Simulation summary

[HSE06@PBE] indium monosulfide, atomically thin sheet: electron affinity = 4.15 eV
[r2SCAN meta-GGA] Al2TeSe, sheet (remark: doubtful): electron affinity = 3.57 eV
[DFT (PBEsol)] MnP₂GeSe₆, atomically thin sheet: electron affinity = 4.44 eV
[DFT (PBEsol)] GeGaSbSe₄, atomically thin sheet: electron affinity = 4.83 eV
[DFT (PBE)] GaSbBr₆, atomically thin sheet, +6% biaxial strain in its plane: electron affinity = 4.71 eV
[DFT (PBEsol)] Hf2ZrTiS8, sheet: electron affinity = 5.58 eV
[r2SCAN meta-GGA] SnMgO₂, atomically thin sheet (remark: doubtful): electron affinity = 0.89 eV
[DFT (PBEsol)] Zn₂PCl, atomically thin sheet (remark: doubtful): electron affinity = 4.00 eV
[HSE06@PBE] ordered Sb₂Se₁.₅Te₁.₅, atomically thin sheet, +0.75% uniaxial strain along a shortest lattice vector: electron affinity = 4.51 eV
[MS2] HfSSe, sheet: electron affinity = 5.07 eV
[DFT-LDA] Al2SeS, sheet: electron affinity = 4.24 eV
[PBEsol+D3] BiInSe₃, atomically thin sheet (remark: doubtful): electron affinity = 4.57 eV
[PBE+D3(BJ)] InGaS2, sheet (remark: doubtful): electron affinity = 4.41 eV
[HSE06@PBE] WRe₂S₃Se₃, atomically thin sheet, +1% biaxial strain in its plane (remark: doubtful): electron affinity = 4.01 eV
[HSE06 hybrid DFT] zirconium disulfide, atomically thin sheet, on the lattice of TiS2: electron affinity = 5.48 eV
[LAK] MoSSe, sheet, +1.5% biaxial strain in its plane (remark: doubtful): electron affinity = 4.19 eV
[DFT-LDA] In6Se5S, sheet, -2.4% biaxial strain in its plane: electron affinity = 4.27 eV
[WC] GeSSe, atomically thin sheet, on the lattice of HfSSe (remark: doubtful): electron affinity = 6.18 eV
[DFT (PBEsol)] Bi₃SbTe₆, atomically thin sheet: electron affinity = 4.42 eV
[HSE03] ZrSnS₂Se₂, atomically thin sheet, +1% uniaxial strain along a shortest lattice vector (remark: doubtful): electron affinity = 6.19 eV
[HSE03] germanium telluride, atomically thin sheet, -1% biaxial strain in its plane: electron affinity = 3.41 eV
[TPSS] GePH₆F, atomically thin sheet (remark: doubtful): electron affinity = 2.77 eV
[DFT (PBE)] BiScSTe₂, atomically thin sheet, +1% biaxial strain in its plane (remark: doubtful): electron affinity = 5.08 eV
[PBEsol+D3] BiSbTe₃, atomically thin sheet (remark: doubtful): electron affinity = 4.30 eV